Simulation summary

We ran HSE06 ΔSCF on r2SCAN geometries on an O atom (neighbours Ga at 1.89 Å (which has 4 O), In at 2.05 Å (5 O), In at 2.22 Å (5 O); 1.94 Å from the defect) at an O vacancy holding one H (charge -1; as H on metal; the missing O was bonded to 2 In and 1 Ga; nearest metals Ga at 2.1 Å, Ga at 2.3 Å, In at 2.6 Å, In at 2.8 Å and In at 3.5 Å) in InGaZnO4 with an amorphous structure (remark: not checked against measurements; a learned potential made the glass; it may ionize in a larger cell; metals trap two of the electrons, and in HSE06 such forms are almost never as stable as charge +1; without the cell's charged background, about 0.2 eV higher per unit of positive charge) and found that its O 1s core-level binding energy shift relative to the O average in the defect-free film is -0.06 eV.